Computed values

crystal & method & remark & result \\
\hline
1L BiOI supported on RhTe2 & r2SCAN+rVV10 with HSE06 band edges & this method failed a lab check: a barrier's change between two contacts, against spectra & Schottky barrier to the conduction band 0.113 eV \\
TaB2 (0001) [P6/mmm] deposited on Pb2ZrTiO6 (100) [I4mm] [perovskite (110)] & r2SCAN+rVV10 with HSE06 band edges & this method failed a lab check: a barrier's change between two metals on one substrate & Schottky barrier to the conduction band 0.66 eV \\
NbGa3 (101) [I4/mmm] deposited on Sb2TeSe2 (0001) [R3m] & r2SCAN+rVV10 with HSE06 band edges & this method failed a lab check: a barrier's change between two metals on one substrate & Schottky barrier to the conduction band -0.06 eV; Schottky barrier to the valence band 0.39 eV \\
BaSi contact to In2AsP (001) & r2SCAN with HSE06 band edges & this method failed its lab check & Schottky barrier to the conduction band 0.27 eV; Schottky barrier to the valence band 0.48 eV \\
I4/mmm VNi3(001) on P4/nmm PbClF(001) & r2SCAN+rVV10 with HSE06 band edges & this method failed a lab check: a barrier's change between two metals on one substrate & Schottky barrier to the conduction band 0.76 eV \\
amorphous Ti1O1.45N0.36 on GaAs & r2SCAN with hybrid band edges & a learned potential made the glass; this method failed its lab check & conduction-edge offset (insulator relative to the semiconductor) 0.446 eV \\
1L BiOI supported on MoSi2 (110) & r2SCAN+rVV10 with HSE06 band edges & this method failed a lab check: a barrier's change between two contacts, against spectra & Schottky barrier to the conduction band -0.687 eV \\
1L Bi2Se3 supported on RuO2 (110) & r2SCAN+rVV10 with HSE06 band edges & this method failed a lab check: a barrier's change between two contacts, against spectra & Schottky barrier to the conduction band -0.166 eV \\
amorphous Ti0.8Y0.2O1.9 on InGaP2 & r2SCAN with hybrid band edges & a learned potential made the glass; this method failed its lab check & conduction-edge offset (insulator relative to the semiconductor) 0.705 eV \\
GdSi2 contact to InGaP2 (001) & r2SCAN with HSE06 band edges & this method failed its lab check; 4f levels left out & Schottky barrier to the conduction band 0.78 eV \\
1L Bi2Te3 supported on TiN (100) & r2SCAN+rVV10 with HSE06 band edges & this method failed a lab check: a barrier's change between two contacts, against spectra & Schottky barrier to the conduction band -1.112 eV; Schottky barrier to the valence band 1.55 eV \\
SrNbO3 (101) [Pnma] deposited on BN (100) [F-43m] & r2SCAN+rVV10 with HSE06 band edges & this method failed a lab check: a barrier's change between two metals on one substrate & Schottky barrier to the conduction band 3.85 eV; Schottky barrier to the valence band 1.94 eV \\
Pd(001) on AlPO4(10−12) (berlinite structure) & r2SCAN+rVV10 with HSE06 band edges & - & Schottky barrier to the conduction band 3.59 eV \\
1L PbI2 supported on Sb (0001) & r2SCAN+rVV10 with HSE06 band edges & this method failed a lab check: a barrier's change between two contacts, against spectra & Schottky barrier to the conduction band -0.039 eV \\
PtSn2 (110) [Fm-3m] deposited on PbSe (100) [Fm-3m] & r2SCAN+rVV10 with HSE06 band edges & this method failed a lab check: a barrier's change between two metals on one substrate & Schottky barrier to the conduction band -0.07 eV \\
1L BiOBr supported on Sb (0001) & r2SCAN+rVV10 with HSE06 band edges & this method failed a lab check: a barrier's change between two contacts, against spectra & Schottky barrier to the conduction band -0.241 eV \\
PtSn contact to Cd2SeTe (001) & r2SCAN with HSE06 band edges & this method failed its lab check & Schottky barrier to the conduction band 0.08 eV \\
amorphous Sc0.7Ba0.3O0.82N0.35 on AlGaAs2 & r2SCAN with hybrid band edges & a learned potential made the glass; this method failed its lab check & conduction-edge offset (insulator relative to the semiconductor) 0.914 eV \\
a-AlO0.6N0.6 in contact with 4H-SiC & r2SCAN with hybrid band edges & a learned potential made the glass; this method failed a lab check: barrier for electrons & conduction-edge offset (insulator relative to the semiconductor) 0.449 eV \\
TaP (001) [I41md] deposited on SrO (100) [Fm-3m] & r2SCAN+rVV10 with HSE06 band edges & this method failed a lab check: a barrier's change between two metals on one substrate & Schottky barrier to the conduction band 3.38 eV; Schottky barrier to the valence band 1.40 eV \\
film of Bi (0001) on LaScO3 (010) & r2SCAN+rVV10 with HSE06 band edges & - & Schottky barrier to the conduction band 3.49 eV \\
ZrN contact to InGaP2 (110) & r2SCAN with HSE06 band edges & this method failed a lab check: a barrier's change between two contacts on one III–V crystal; this method failed a lab check: a barrier's change between two nitrides or other such compounds on Si or Ge & Schottky barrier to the conduction band 0.68 eV; Schottky barrier to the valence band 1.06 eV \\
P63/mmc MnSb(10-10) on I4mm Pb2ZrTiO6(100) [perovskite (110)] & r2SCAN+rVV10 with HSE06 band edges & this method failed a lab check: a barrier's change between two metals on one substrate & Schottky barrier to the conduction band 0.22 eV; Schottky barrier to the valence band 2.89 eV \\
NbP (001) [I41md] deposited on Sr2Ta2O7 (010) [Cmcm] & r2SCAN+rVV10 with HSE06 band edges & this method failed a lab check: a barrier's change between two metals on one substrate & Schottky barrier to the conduction band 1.38 eV; Schottky barrier to the valence band 2.98 eV \\